PBEsol gives Br on C's site in 3C-SiC (F-43m) (charge +1) (remark: from a small supercell, whose images affect the defect strongly) a direction-independent on-site spring constant k of bromine of 12.6 eV/Å².